With r2SCAN, we obtain for Pt4SiGe3 (Pm) (+2% biaxial strain in the (100) plane) a maximum first-shell Pt–neighbour separation r_max of 3.144 Å and a (100) out-of-plane strain of -2.076 %.

With N12-SX, we obtain for ordered In₀.₂₅Al₀.₇₅S (No. 186) (+1% biaxial strain in the (0001) plane) a calculated VBM–CBM gap of 2.2 eV.

With PBEsol, we obtain for ordered KAl₀.₅In₀.₅Sb (No. 8) a Voigt–Reuss–Hill shear modulus of 8.81 GPa, a Hill-averaged Young's modulus of 23.43 GPa, a ν_VRH of 0.330, a polycrystalline longitudinal elastic wave velocity vl of 3.029 km/s and a transverse acoustic velocity vT in polycrystalline form of 1.524 km/s.

With v2-sregTM, we obtain for Lu₂S₂Te (No. 71) (remark: doubtful) an electron effective mass of 0.35 m₀.

With MACE-MPA-0+D3(BJ) (machine-learned potential), we obtain for Ga₂Se₃S₂ (No. 8) (remark: without LO-TO splitting) a highest phonon wavenumber at q = 0 (without LO–TO splitting) of 316 cm^-1.

With HSE06, we obtain for Pb₅SnS₅Se (No. 6) a calculated VBM–CBM gap of 0.3 eV.

With N12-SX, we obtain for C₂ClNO (No. 2) (at 0.5 GPa) a calculated VBM–CBM gap of 5.0 eV.

With r2SCAN, we obtain for MoRu3NiSi7 (Pmm2) a mean atomic volume of 15 Å³/atom.

Calculations on K₃AgH₄ (No. 44) with HSE06 yield a calculated VBM–CBM gap of 3.0 eV.

With PBEsol, we obtain for ordered NiGe₀.₅Si₀.₅ (No. 11) a mean atomic volume of 12 Å³/atom.

Calculations on Mo2Co3Al (P63/mmc) with LDA (remark: doubtful: it includes the strain energy of another functional's geometry) yield a ΔHf of -0.2 eV/atom.

With r2SCAN, we obtain for CdSn4Se5 (I4/mmm) a softest optical mode frequency at q = 0 (negative if unstable) of -53.01 cm^-1.

With PBEsol, we obtain for NaBH₄ (No. 63) a mean atomic volume of 10 Å³/atom.

With PBEsol, we obtain for ZrTiV₃Pt (No. 160) a near-Fermi-level density of states (DOS, window half-width ≈ 0.2 eV) of 0.858 states/eV per atom.

With HSE06, we obtain for ordered Ti₂Mo₀.₅W₀.₅SeTe₅ (No. 8) (-3% uniaxial strain along [010]) a calculated VBM–CBM gap of 0.0 eV.

Calculations on SrBi₂O₄ (No. 12) (-3% biaxial strain in the (100) plane) with r2SCAN+D3(BJ) yield an E_strain of 10.18 meV/atom and a mean in-plane stress σ∥ (positive = tensile) of -2.870 GPa.

With r2SCAN+SOC, we obtain for TaCu (No. 123) a near-Fermi-level density of states (DOS, window half-width ≈ 0.2 eV) of 0.806 states/eV per atom.

Calculations on Ni₂Cu₄Al (No. 160) (-2.4% biaxial strain in the (0001) plane, other dimensions held) with HSE03 yield a net magnetic moment μ of 0.2 μB per atom.

Calculations on Ca₂AlTaO₆ (No. 225) (on the lattice of Sr2AlTaO6) with mBJ yield an optical transition energy (median) of 9.676 eV.

Calculations on CoGe2F6 (P-1) with rev-vdW-DF2 yield a ΔHf of -2.0 eV/atom.

With PBEsol, we obtain for Nb₃WCo₂Si₄ (No. 5) a Debye temperature from elastic constants of 565.8 K.

Calculations on CrV3 (P4/nmm) with r2SCAN yield a calculated VBM–CBM gap of 0.0 eV.

Calculations on Ir4CoAl5 (P4/mmm) (+1.2% biaxial strain in the (001) plane) with PBEsol yield a reflectance at 589 nm of 51.05 %, a n(589 nm) of 2.790, an extinction coefficient κ (λ = 589 nm) of 2.904, a n(193 nm) of 2.652 and an extinction coefficient κ (λ = 193 nm) of 1.618.

Calculations on GaBP₂ (No. 160) with PET-OMat-S (machine-learned potential) yield a softest optical mode frequency at q = 0 (negative if unstable) of 68.84 cm^-1.